formula	symmetry	system	theory	DOS near E_F (about ±0.4 eV) [states/eV per atom]
HfTa2Cr8Al	P3m1	neutral Cr vacancy (site 1 of 4), 36-atom cell	vdW-DF3-opt2	0.890